First-principles data

Task: estimate the r2SCAN result for α-trilithium nitride.
Answer: density ρ 1.33 g/cm^3 and cohesive energy 2.83 eV/atom
Experiment gives it a density of 1.27 g/cm³.

Q: What does r²SCAN+rVV10 give for monoclinic dilithium carbonate?
A: The density ρ is 2.16 g/cm^3, the energy relative to competing phases is -236 meV per atom and the cohesive energy is 5.30 eV/atom.
Measurements on it find a density of 2.11 g/cm³ (monoclinic, 298 K).

Q: What does PBE give for PrCo₂Ge₂ (I4/mmm) (spin-restricted)?
A: The density ρ is 7.95 g/cm^3 and the total density of states (TDOS) at E<sub>F</sub> is 0.71 per eV per atom.

Q: What does r2SCAN give for hexagonal PdRu<sub>4</sub>Mo<sub>3</sub> (#187)?
A: The density ρ is 11.52 g/cm^3, the energy relative to competing phases is 73 meV per atom, the cohesive energy is 5.74 eV/atom and the total density of states (TDOS) at E<sub>F</sub> is 0.73 per eV per atom.

Task: estimate the PBE result for cubic PtEuSi (#198).
Answer: density ρ 9.33 g/cm^3, energy relative to competing phases -105 meV per atom, cohesive energy 5.06 eV/atom and total density of states (TDOS) at E<sub>F</sub> 0.70 per eV per atom

Task: estimate the r²SCAN+D4 result for triclinic Hg<sub>2</sub>AgXe<sub>2</sub>I<sub>5</sub> (#1).
Answer: density ρ 5.15 g/cm^3 and energy relative to competing phases 18 meV per atom

Task: estimate the PBE result for monoclinic ScLuLa<sub>2</sub>O<sub>6</sub> (#14).
Answer: density ρ 6.93 g/cm^3, energy relative to competing phases 13 meV per atom and cohesive energy 7.03 eV/atom

Task: estimate the r²SCAN+U result for Be2CrF7 (R-3m).
Answer: density ρ 2.27 g/cm^3 and energy relative to competing phases 30 meV per atom

Q: What does r2SCAN give for aluminum orthophosphate-34?
A: The density ρ is 1.48 g/cm^3, the energy relative to competing phases is 22 meV per atom and the cohesive energy is 5.90 eV/atom.
When AlPO4 (berlinite, P3121) is measured, the density is 2.62 g/cm³ (298 K).

Q: What does r²SCAN+U give for orthorhombic CrSr<sub>2</sub>O<sub>3</sub> (#63)?
A: The density ρ is 4.87 g/cm^3.

Task: estimate the r²SCAN+U result for orthorhombic VMnCsF<sub>6</sub> (#74).
Answer: density ρ 3.91 g/cm^3 and energy relative to competing phases -17 meV per atom

Q: What does r2SCAN give for rhombohedral lanthanum monochloride (#166)?
A: The density ρ is 4.20 g/cm^3, the cohesive energy is 4.41 eV/atom and the total density of states (TDOS) at E<sub>F</sub> is 0.249 per eV per atom.